Calculated properties

When SrHfBi6 in P4/mmm is calculated with DFT (PBEsol), the DOS near E$_{F}$ (about ±0.4 eV) is 0.594 states/eV per atom.
We ran DFT (PBE) on the V$_{Hf}$[0] defect (site 2 of 2) in rhombohedral Ti$_{2}$Hf$_{3}$N$_{5}$ in R$\bar{3}$m (40-atom simulation cell) and found that its DOS near E$_{F}$ (about ±0.4 eV) is 0.349 states/eV per atom.
When monoclinic ReWS$_{2}$Te$_{2}$ in Pm is calculated with r2SCAN+rVV10, the DOS near E$_{F}$ (about ±0.4 eV) is 0.379 states/eV per atom, the spin polarisation near the Fermi level is 10.33 % and the largest local magnetic moment (spin contribution) is 0.502 μB.
When a neutral Se vacancy (site 1 of 5) in Ti2Pt3Se10 in P-3m1 (45-atom cell) is calculated with DFT (LDA), the DOS near E$_{F}$ (about ±0.4 eV) is 0.377 states/eV per atom.
We ran DFT (PBEsol) on cubic TlLi$_{3}$Te$_{3}$ in Pm$\bar{3}$m (remark: doubtful) and found that its DOS near E$_{F}$ (about ±0.4 eV) is 0.347 states/eV per atom.
We ran revPBE on the Ag$_{Mo}$ defect in rhombohedral MoW$_{2}$Ta$_{2}$ in R3m (1 out of 7) and found that its DOS near E$_{F}$ (about ±0.4 eV) is 0.582 states/eV per atom.
When the Au$_{Pd}$[0] defect in tetragonal Ag$_{6}$AuPd in P4/mmm (32-atom simulation cell) is calculated with WC, the DOS near E$_{F}$ (about ±0.4 eV) is 0.249 states/eV per atom.
We ran DFT (r2SCAN) on the V$_{C}$[0] defect in rock salt hafnium monocarbide in Fm$\bar{3}$m (32-atom simulation cell) and found that its DOS near E$_{F}$ (about ±0.4 eV) is 0.165 states/eV per atom.
We ran r2SCAN+D3(BJ) on the I$_{Te}$ defect in trigonal C$_{2}$As$_{2}$Te in P$\bar{3}$m1 (1 out of 7) and found that its DOS near E$_{F}$ (about ±0.4 eV) is 0.234 states/eV per atom.
When Li3N-type sodium nitride is calculated with DFT (LDA), the DOS near E$_{F}$ (about ±0.4 eV) is 0.134 states/eV per atom.
When the Ti$_{Si}$[0] defect (7-fold site) in rhombohedral NiTiSi$_{4}$ in R$\bar{3}$m (24-atom simulation cell) is calculated with DFT (PBEsol), the DOS near E$_{F}$ (about ±0.4 eV) is 0.533 states/eV per atom.
When the V$_{N}$[0] defect in trigonal AlInNSb in P3m1 (36-atom simulation cell) is calculated with DFT (PBEsol), the DOS near E$_{F}$ (about ±0.4 eV) is 0.237 states/eV per atom.